When a (115)-oriented Ti<sub>7</sub>AgGa<sub>2</sub> surface in P4/mmm, no. 123 is calculated with PBEsol, the vacuum work function is 4.3 eV.

When the (11-21) face of Ni<sub>3</sub>N (nickel nitride) in P6<sub>3</sub>22, no. 182 (spin-restricted) is calculated with r²SCAN, the vacuum work function is 5.1 eV.